Fe14ZnGe (Cmmm); r2SCAN; volume 11.9 Å³ per atom
MgPa2O6 (Pnnm); r2SCAN; volume 15.0 Å³ per atom
Rb2TlMgF5 (Immm); r2SCAN; volume 17.7 Å³ per atom
hexagonal Mn$_3$Fe$_3$Ge$_2$ (manganese iron germanide) (P$\bar{6}$m2, No. 187); r2SCAN; volume 13.0 Å³ per atom
orthorhombic ThPoS (Pnma, No. 62); r²SCAN+rVV10; volume 27.4 Å³ per atom
cubic Cs$_2$LiScAt$_6$ (Fm$\bar{3}$m, No. 225); r²SCAN+rVV10; volume 43.0 Å³ per atom
Ba2AlIr3O12 (R-3m); r2SCAN; volume 13.6 Å³ per atom
Zr2TiZn (P4/mmm); r2SCAN; volume 19.2 Å³ per atom
tetragonal Li$_2$Ti$_2$RhIrGa$_2$ (P$\bar{4}$m2, No. 115); r2SCAN; volume 13.9 Å³ per atom
C16H18NO3P (P-1); r²SCAN+rVV10; volume 9.0 Å³ per atom
orthorhombic BaMgH$_3$F (Cmcm, No. 63); r2SCAN; volume 13.4 Å³ per atom
TlCe2Se6 (Immm); r²SCAN+rVV10; volume 28.3 Å³ per atom
tetragonal PrPtSi (praseodymium platinum silicide) (I4$_1$md, No. 109); r2SCAN; volume 21.7 Å³ per atom
trigonal Ba$_2$AlCr$_2$F$_{11}$ (barium aluminum chromium fluoride) (P3$_2$, No. 145); r²SCAN+U; volume 14.0 Å³ per atom
orthorhombic Ti-Nb-Mo compound TiNb$_6$Mo (Cmmm, No. 65); r2SCAN; volume 17.6 Å³ per atom
monoclinic Fr$_2$PuO$_2$Cl$_4$ (C2/m, No. 12); r²SCAN+U; volume 31.3 Å³ per atom
monoclinic Ti-Ta-Mo compound Ti$_2$Ta$_2$Mo (C2/m, No. 12); r2SCAN; volume 17.1 Å³ per atom
orthorhombic Ba-Au-Ga compound BaAu$_3$Ga$_2$ (Cmcm, No. 63); r2SCAN; volume 22.0 Å³ per atom
orthorhombic Rb₅UF₉ (Cmc2₁); r²SCAN+U; volume 19.6 Å³ per atom
MnSn2F6 (C2/c); r²SCAN+U+rVV10; volume 17.5 Å³ per atom
orthorhombic Sc-Rh-Pd-Al compound Sc$_2$RhPdAl$_4$ (Amm2, No. 38); r2SCAN; volume 17.1 Å³ per atom
orthorhombic La-Ag-Zn compound La$_2$AgZn$_3$ (Fmmm, No. 69); r2SCAN; volume 23.1 Å³ per atom
cubic Ho-Zn compound Ho$_6$Zn$_{23}$ (Fm$\bar{3}$m, No. 225); r2SCAN; volume 16.8 Å³ per atom
TlTmCdCl6 (P-31c); r²SCAN+rVV10; volume 29.9 Å³ per atom